| formula | space group | system | method | remark | result |
|---|---|---|---|---|---|
| HfO₂(1̄11) (monoclinic phase), bare surface modified by O → S exchange at 5.3 nm⁻² | - | recoil ejection of HfS from the surface, kick along the outward surface normal applied to HfS as a unit, bridging ligands included, 3 Hf-O, 2 Hf-S and 1 S-Hf surface bonds, Hf 1.44 Å beneath the topmost atom, 1.31 nm² supercell, T = 0 K | HSE06 on r2SCAN geometries | not checked against measurements | unrelaxed removal energy of neutral HfS (all atoms fixed) 14.89 eV |
| gaseous InCl2(Me-amd) | - | name: dichloro(N,N'-dimethylacetamidinato)indium | binary-encounter-Bethe (BEB) theory on G0W0 levels//ωB97X-D3(BJ) | not checked against measurements | electron energy at which the ionization cross section peaks 74 eV |
| Ga/Ru(0001) (single adatom) | - | - | DFT-PBEsol | the same calculation in r2SCAN+rVV10 missed its lab check on barriers | Ea for hopping along the fast-diffusion direction 0.153 eV |
| MoSi2 | I4/mmm | Os on Si's site | DFT-r2SCAN | - | Os Bader charge -0.80 e; Os site moment, m(Os) 0 μ_B; relaxation volume 6.1 Å^3; d_min(Os-Mo) 2.43 Å; d_min(Os-Si) 2.52 Å |
| gaseous CoCp(CO)(thf) | - | name: carbonyl(cyclopentadienyl)(tetrahydrofuran)cobalt | ωB97X-D3(BJ) | a ground state's spin is unsure | zero point energy (ZPE) 5.745 eV |
| the reaction 1/2 [ScBr3]2(g) + 4 SiCl4(g) + 7/2 H2(g) → ScSi(s) + 3 SiBrCl3(g) + 7 HCl(g) | - | - | ωB97M(2) with measured sublimation enthalpies and rev-vdW-DF2's formation energy of the solid | the same calculation in ωB97M-V missed its lab check | reaction enthalpy at 298 K 6.63 eV |
| bare Ta(110) surface | - | ordered monolayer of the sulfonic acid C10H5F17O3S (R-SO3H → RSO3* + ½ H2, R = 1H,1H,2H,2H-perfluorodecyl) | optB88-vdW on rev-vdW-DF2 geometries | not checked against measurements; a small difference, which magnifies errors | reaction energy per additional molecule as coverage goes from 2.61 to 3.26 nm⁻² (negative if favourable) -4.4 eV; reaction energy per additional molecule as coverage goes from 3.26 to 3.72 nm⁻² (negative if favourable) -3.1 eV |
| vitreous As₂Se₃ | - | reaction Se-Se + HCl → Se-Cl + H-Se of one molecule with one Se-Se bond, for the bond with the lowest-lying transition state identified | r2SCAN+rVV10 | barely checked against measurements; a learned potential made the glass; probably about 0.2 eV too low, to judge by coupled cluster on molecules | barrier height from the molecule's lowest-energy configuration adjacent to the bond 0.56 eV |
| the aqueous cleavage of the Si-H bond of Si(SiH3)3-H (a cluster model of silicon) by HF | - | 6 further explicit waters, etchant at 1 mol/L, associative path | PBE0-D3(BJ)/SMD//B3LYP-D4 | this method missed its lab check | ΔG of the reactant complex vs. separated reactants (25 °C) 27.6 kJ mol⁻¹; ΔG of the adduct intermediate with respect to the separate reactants at 25 °C 88.2 kJ mol⁻¹; G_rel of the second TS (Si–H bond rupture with H transfer, 25 °C, zero at the isolated reactants) 92.1 kJ mol⁻¹; Gibbs free energy change from the separated reactants to the product complex at 25 °C 0.0 kJ mol⁻¹ |
| fluorinated α-Al₂O₃ (0001) surface with an F coverage of 15.3 nm⁻² | - | ligand transfer F* + Al(C2H5)3 → C2H5* + AlF(C2H5)2, which hands C2H5 to a top Al atom (originally bonded to 3 O and 3 F), simulation cell with a 1.37 nm² cross-section parallel to the surface | HSE06-D3(BJ)//r2SCAN+rVV10 | r2SCAN+rVV10 missed its lab check on barriers; a surface atom is also pulled from its site; the product has a lower form | maximum energy climb along the path through desorption, from any state to a later one 2.75 eV |
| zinc-blende SiGe | F-43m | Ta on Si's site, an ordered alloy, charge -1, spin 1, about Td symmetry, nucleus: Si with 4 Ge at 2.39 to 2.40 Å, 3.96 Å from the atom with the most spin, mean of 12 alike | DFT-HSE06 | the isotropic part lacks core polarization | Si-29 contact hyperfine constant -25.9 MHz; anisotropic part b of the silicon-29 hyperfine interaction (where A∥ = a + 2b) -0.75 MHz |
| C₂H₄* dissociation to CH₂CH* + H* over Si-terminated HfSi(210) (lattice constants b < c < a) | - | - | optB88-vdW//rev-vdW-DF2 | not checked against measurements | energy of reaction with all species adsorbed separately -0.04 eV |
| beta-Si₃N₄ | - | (Hf(Si) + Mg(Si)) complex, defect charge of -2 | DFT-r2SCAN | - | q_Bader(N) for one atom 1.2 Å from the defect center -1.96 e; q_Bader(N) for one atom 1.8 Å from the defect center -2.28 e; N Bader charge (mean of 2 atoms, 2.7 Å from defect centre) -2.15 e; q_Bader(Si) for one atom 2.8 Å from the defect center 3.08 e; N Bader charge (mean of 2 atoms, 2.9 Å from defect centre) -2.29 e; Si Bader charge (mean of 2 atoms, 3.2 Å from defect centre) 3.09 e |
| isolated Cl_ad on θ-TaN(0001) (clean, Ta termination) | - | - | transition-state theory on RPBE with rev-vdW-DF2's prefactor | the same calculation in r2SCAN+rVV10 missed its lab check on barriers | rate constant k_hop(25 °C) per path, easiest direction 7.4e+06 s⁻¹; rate constant k_hop(100 °C) per path, easiest direction 1.1e+08 s⁻¹; rate constant k_hop(250 °C) per path, easiest direction 2.2e+09 s⁻¹; rate constant k_hop(400 °C) per path, easiest direction 1.2e+10 s⁻¹ |
| TiSi2 | Fddd | randomly placed Nb atoms on Ti sites, 6.2 per 100 lattice sites, or 19% of the Ti sites | LDA on PBEsol geometries | - | density of states at the Fermi level 0.29 states/(eV atom) |
| Rh | Fm3̄m, no. 225 | rhenium replacing rhodium at the pure edge (1/2)⟨110⟩ dislocation, b = 1/2⟨110⟩, line direction ⟨112⟩, slip plane (111), defect spacing of 9.3 Å along the line | DFT-PBEsol | - | shortest bond length of Re at the dislocation core 2.61 Å; Löwdin charge on Re at the dislocation core 0.29 e; separation between the most favourable binding site and the centre of the dislocation core 4.3 Å; excess Voronoi volume of its most stable site in the clean dislocation core 4.8 % |